1. the reaction cyclo[C(CH3)(O)CHCHCHCH]* → CH3C(O)CHCHCHCH* on Rh(111): harmonic transition-state theory on rev-vdW-DF2 (remark: this method missed its lab check on barriers) 200 °C forward rate constant, log10(k/s⁻¹) 6.5, 300 °C forward rate constant, log10(k/s⁻¹) 7.7, 400 °C forward rate constant, log10(k/s⁻¹) 8.6, log10 k_b(300 °C) in s⁻¹, backward reaction 3.6
2. 2H polytype of MoTe2 (P63/mmc) with tantalum replacing 12.5% of the molybdenum (1.6×10²¹ dopant atoms per cm³), layered bulk, neutral dopants in a periodic supercell, undoped r2SCAN+rVV10 lattice parameters, without SOC: HSE06 on r2SCAN+rVV10 geometries (remark: not checked against measurements) energy of the conduction valley at K relative to the band edge (undoped host) 0.175 eV, change on doping in the energy of the conduction valley at K relative to the band edge 0.024 eV, depth of the valence valley at K below the valence band edge (undoped host) 0.054 eV, change on doping in the depth of the valence valley at K below the valence band edge -0.088 eV
3. SiMe3(NMe2) adsorbed on chlorinated monoclinic HfO2(-111), with 2.3 terminal Cl and 6.9 bridging Cl per nm², non-dissociative adsorption, θ = 0.76 nm⁻²: ωB97M-V//r2SCAN+rVV10 (remark: not checked against measurements) adsorption energy E_ads (negative = exothermic) -0.60 eV
4. the gas-phase ligand exchange RuOF4 + Si2H6 → RuH(O)F3 + SiH3SiH2F: PBE0-D3(BJ)//ωB97X-D3(BJ) (remark: not checked against measurements; a species has a lower, rearranged form) reaction enthalpy ΔH_r (298 K) -145.8 kJ/mol
5. bare AlN(10-10), band of the Mo-O stretch of O bonded to Mo (one mode per cell) at the reacting site after the step MoO2Cl2 → MoO2Cl* + Cl*, cell area 0.9 nm²: PBEsol (remark: the product may have lower forms) average interatomic distance in the bonds that stretch 1.679 Å
6. rutile-type TiO2 with 2 substitutional Al on the Ti sublattice and 1 vacancy on the O sublattice per 16-formula-unit cell, most stable arrangement identified, cell fully relaxed at 0 GPa: HSE06 on r2SCAN+rVV10 geometries (remark: not checked against measurements) energy relative to 0.875 rutile TiO2 + 0.063 corundum Al2O3 81.3 meV per formula unit
7. [Ru(C4H5NO4)(H2O)3]⁺ cation in water, octahedral, doublet, ligand bound by 1 amine N and 2 carboxyl O; ligand, in any protonation state: iminodiacetate: B3LYP-D4/C-PCM with no outer waters distance from the most positive H to its bonded O atom 0.973 Å, zero-point vibrational energy (ZPVE) 470.8 kJ/mol, co-ordination number of the ruthenium centre 6
8. amorphous SiO2 with 4.1 OH/nm², reaction O-H* + Si(nPr)Cl3 → O-SiCl3* + C3H8 (first ligand exchange), 1.45 nm² surface cell: transition-state theory on RPBE//r2SCAN+rVV10 (remark: r2SCAN+rVV10 missed its lab check on barriers; one patch of a glass that a learned potential made) common logarithm of the barrier-crossing frequency per free site, in s⁻¹, from the gas at 1 Torr and 100 °C -33.6, common logarithm of the barrier-crossing frequency per free site, in s⁻¹, from the gas at 1 Torr and 200 °C -26.7, common logarithm of the barrier-crossing frequency per free site, in s⁻¹, from the gas at 1 Torr and 300 °C -22.2, common logarithm of the barrier-crossing frequency per free site, in s⁻¹, from the gas at 1 Torr and 400 °C -19.0
9. bare (0001)-oriented ruthenium surface, surface Ru atom (bonded to 9 Ru, and to I of the adsorbate; level with the adsorbate-free surface's top heavy atom; one of 3 alike) beside reacted HI (split into I (on Ru) and H (on Ru)), adsorbed at a surface density of 0.99 × 10¹⁴ per cm²: r2SCAN ΔSCF on r2SCAN+rVV10 geometries (remark: its lab check passed, but had no case like this; other products may be lower) Fermi-referenced Ru 3d5/2 XPS binding energy calibrated to a single measured peak 279.70 eV, E_B(Ru 3d5/2) − E_B(substrate Ru 3d5/2) -0.30 eV, initial-state contribution to the substrate-referenced ruthenium 3d5/2 binding-energy shift -0.26 eV, Ru 3d5/2 final-state shift vs. the substrate line -0.04 eV
10. cubic OsAl (space group No. 221), (110) surface orientation, in-plane transport direction orthogonal to [001], no grain boundaries, purely diffuse surface scattering: r2SCAN + a Boltzmann size-effect model (remark: not checked against measurements; its bulk resistivity comes from a calculation that missed its lab check) ρ_film (5 nm, 295 K) 13.9 micro-ohm cm, ρ_film (10 nm, 295 K) 10.2 micro-ohm cm, ρ_film (20 nm, 295 K) 8.26 micro-ohm cm
11. the reaction IrH(PF3)2* → Ir(PF3)2* + H* on Ir(111): harmonic transition-state theory on RPBE//rev-vdW-DF2 200 °C forward rate constant, log10(k/s⁻¹) 10.9, 300 °C forward rate constant, log10(k/s⁻¹) 11.3, 400 °C forward rate constant, log10(k/s⁻¹) 11.5, 300 °C reverse rate constant per site at unit coverages, log10(k/s⁻¹) 11.9
12. amorphous Al2O3 with an amorphous ZrO2 overlayer, O atom (bonded to 4 Al at 1.81 to 2.03 Å; 1.6 Å into the amorphous Al2O3 from the interface) in a stack: PBEsol ΔSCF on HSE06 geometries (remark: atoms' shifts narrowly missed their lab check; one small model of the interface; includes this model's interface dipole) ΔBE(O 1s) vs. the amorphous ZrO2 interior mean 0.96 eV, initial-state (IS) term of the O 1s core-level shift (CLS) with the mean line inside the amorphous ZrO2 taken as zero -0.04 eV, final-state term of ΔE_B(O 1s) relative to the mean line inside the a-ZrO2 1.00 eV
13. As dangling bond (backed by one As, one Ga and one In) with added F near the interface of Al2O3 on As-terminated In0.5Ga0.5As(001), site in In0.5Ga0.5As, distance to interface 2 = 1.3 Å, lower (001) face with As termination, next to Al2O3: HISS (remark: one site in one model; the defect moves or rebonds away from this site; the site was built around H, so may be tight; a lower structure may be missing; the passivant doesn't stay bonded at the defect; not checked against measurements) binding energy with respect to free atomic fluorine (positive if favorable) for a Fermi level at the In0.5Ga0.5As valence band edge 4.08 eV
14. Ga-doped monoclinic ZrO2 (P21/c) with Ga on 6.25% of cation sites and charge-compensating vacancies on 1.56% of O sites, epitaxially strained to the (001) plane of the polar phase at +2% biaxial strain, in its own lowest-energy orientation, single Zr30Ga2O63 SQS: r2SCAN+rVV10 (remark: not checked against measurements) shortest axis of the pseudocubic unit cell 5.143 Å, intermediate edge length of the pseudocubic cell 5.152 Å, long-axis lattice parameter of the pseudocubic cell 5.366 Å
15. SiCl2F2/PtSi(011), Si-terminated, axes b < a < c: r2SCAN+rVV10//rev-vdW-DF2 (remark: the same calculation in rev-vdW-DF2 missed its lab check on binding energies) harmonic ΔG_ads at 200 °C, 10 Pa 0.82 eV, harmonic ΔG_ads at 300 °C, 10 Pa 1.06 eV, harmonic ΔG_ads at 400 °C, 10 Pa 1.29 eV
16. rupture of the Si–N linkage upon HF2⁻ attack on Si(OH)2F–NHSiH3 (a molecular model of silicon nitride) in aqueous media, 3 additional explicit water molecules, 1 M etchant, associative mechanism: PBE0-D3(BJ)/SMD//B3LYP-D4 (remark: this method missed its lab check; the change with temperature is unreliable; ωB97M-V's Si-N barriers are far below those from measured etch rates) lg(k/s⁻¹) per bond from Eyring theory at 80 °C and c(etchant) = 1 mol/L 5.7
17. cubic RhAl (space group No. 221), Mg_Al at the (110) APB, R = 1/2[1-11], after in-plane sliding away from the ideal structure: RPBE on r2SCAN geometries (remark: not checked against measurements) ΔE_seg (site adjacent to the fault plane, nearest position, negative = segregation favored) 0.395 eV, segregation energy at the lowest-energy site near the fault (negative = bound) 0.184 eV
18. a-In–Ga–Zn–O with cation ratio In:Ga:Zn = 1:3:2, In atom (bonded to 4 O at 2.02 to 2.08 Å), non-defective cell, melt-quench realization 7: LAK on r2SCAN geometries (remark: such values missed their lab check, which had only other elements; a learned potential made the glass) QCC C_Q for In-115 105 MHz
19. Cu2O(100) with 5.6 bridging OH per nm² (a model of copper's native oxide), H2 adsorbed, 1.43 nm² cell, gas at 10 Pa: transition-state theory on r2SCAN+rVV10 (remark: not checked against measurements) log10 of the fractional coverage of physisorbed or chemisorbed intact molecules in equilibrium with the gas at 250 °C, not counting reactions -7.0
20. CH3CH(CH)CH3 on Al/Ni-terminated NiAl(110): r2SCAN+rVV10//rev-vdW-DF2 (remark: the same calculation in rev-vdW-DF2 missed its lab check) formation energy (reference species: CH4(g), H2(g)) 3.40 eV
21. amorphous In-Ga oxide (In:Ga = 1:1), O atom (neighbours Ga at 1.87 Å (which has 5 O), In at 2.09 Å (6 O), In at 2.19 Å (4 O), In at 2.40 Å (6 O); 3.54 Å from the defect) at an O vacancy (charge +1; the missing O was bonded to 2 In and 1 Ga; nearest metals In at 2.0 Å, In at 3.0 Å, Ga at 3.1 Å, Ga at 3.2 Å and Ga at 3.3 Å): r2SCAN (remark: a learned potential made the glass; this form is never the stable one in HSE06) s-orbital spin population in the atom's PAW sphere 0.008 electrons, n_p↑ − n_p↓ within the atomic PAW sphere 0.059 electrons
22. gas-phase ZrO(OH)2 fragmentation yielding ZrO(OH) and OH: CCSD(T)//ωB97X-D3(BJ) (remark: not checked against measurements) ΔE_diss(0 K) 5.27 eV
23. H3O⁺-assisted cleavage of the Si-Si bond in the silicon model cluster Si(SiH3)F2-SiH3 by HF in water, with 3 extra water molecules treated explicitly, 1 mol L⁻¹ preassembled etchant, via an associative pathway: ωB97M-V/SMD//B3LYP-D4 (remark: this method missed its lab check) ΔE_elec of the reactant complex vs. separated reactants -30.5 kJ/mol, electronic energy of the first transition state (Si–F bond formation with hydrogen transfer) with respect to the isolated reactants -24.8 kJ/mol, electronic energy of the adduct intermediate relative to the separated reactants -31.9 kJ/mol, electronic energy of the second transition state relative to the separated reactants (Si-Si breaks and H transfer) 38.0 kJ/mol, electronic energy change from the isolated reactants to the product complex -155.3 kJ/mol
24. a-InGaZnO4 obtained at a quenching rate of 3 K ps⁻¹, Ga atom (neighbours O at 1.82, 1.86, 1.87 and 1.90 Å; nearest metal Zn at 2.98 Å; 4.54 Å from the defect) at an O vacancy (charge +1; the missing O was bonded to 1 Ga and 2 Zn; nearest metals Ga at 1.8 Å, Zn at 2.1 Å, Zn at 2.1 Å, Zn at 3.2 Å and Zn at 3.5 Å): LAK on r2SCAN geometries (remark: a learned potential made the glass; this form is never the stable one in HSE06) s-orbital spin population in the atom's PAW sphere 0.004 electrons, n_p↑ − n_p↓ within the atomic PAW sphere 0.003 electrons, local d spin magnetization in the PAW sphere 0.001 electrons
25. HfF4(100) surface, reaction Hf(CF3COO)* + 3 F* → Hf vacancy + HfF3(CF3COO)(g) at a top Hf atom (originally bonded to 6 F), 1.52 nm² surface cell: ωB97M-V//r2SCAN+rVV10 (remark: not checked against measurements) energy cost of releasing the etch product from the surface into the gas phase 4.10 eV
26. aqueous Si-O hydrolysis of low-k OSG (cluster model Si(CH3)(OH)2-OSi(OH)3), model with 3 extra explicit waters, reacting associatively in pure water: ωB97M-V/C-PCM//B3LYP-D4 (remark: this method missed its lab check; in ωB97M-V/SMD it lies below a neighboring minimum, so is no barrier from that side) G_rel of the 1st TS (Si–O formation with 2-fold H transfer, 25 °C, separated reactants as reference) 102.5 kJ/mol, Gibbs free energy ΔG at 25 °C of the second transition state, in which the Si–O bond breaks and H is transferred, referenced to infinitely separated reactants 106.7 kJ/mol
27. monoclinic B4C (space group No. 8), Co interstitial defect: DD-RSH-CAM (remark: a lower state may be missing; this method missed its lab check on levels) PL band width W(300 K) for hole capture by the 0 state 0.46 eV
28. Mo(CH2CHCHCH2)(CH2CHCHCH)(ads) → Mo(CH2CHCHCH2)(ads) + CH2CHCHCH(ads) on Mo(110): rev-vdW-DF2 (remark: this method missed its lab check) activation barrier relative to the adsorbed reactant 0.86 eV
29. O2CH⁻ formation via the gas-phase ion-pair process Ru(O2CH) + e → O2CH⁻ + Ru⁺ + e: r2SCAN-D4//ωB97X-D3(BJ) (remark: not checked against measurements; an atom's spin-orbit lowering may be too small) thermochemical threshold at 0 K 7.80 eV
30. α-Al2O3 (space group R-3c), Mo on Al's site: r2SCAN with HSE06 band edges (remark: less sure for a partly filled d or f shell; the host's gap may be too narrow) (+2/+1) charge transition level above the VBM 2.50 eV, (+2/+1) charge transition level below the CBM 5.61 eV, (+1/0) charge transition level above the VBM 3.61 eV, (+1/0) charge transition level below the CBM 4.50 eV, (0/-1) charge transition level above the VBM 6.88 eV, (0/-1) charge transition level below the CBM 1.22 eV
31. the reaction 1/4 [CuCl]4(g) + 1/2 H2(g) → Cu(s) + HCl(g): r2SCAN+rVV10//rev-vdW-DF2 (remark: this method missed its lab check, putting depositions too far uphill) E_elec(products) − E_elec(reactants) -0.23 eV, Gibbs reaction energy at 200 °C, all gases at 1 bar each -0.34 eV, Gibbs reaction energy at 300 °C, all gases at 1 bar each -0.36 eV, Gibbs reaction energy at 400 °C, all gases at 1 bar each -0.38 eV
32. regular Si-O bond near the interface of SiO2 on Si0.75Ge0.25(001) strained to Si, 0.6 Å into the Si0.75Ge0.25 from interface 1, total charge 0, reaction: Si-O + H2O → Si-OH + H-O: RPBE (remark: one path at one site in one model; the products have a lower arrangement; not checked against measurements) relative energy of the final state (zero: separated neutral site and H2O gas molecule) 2.11 eV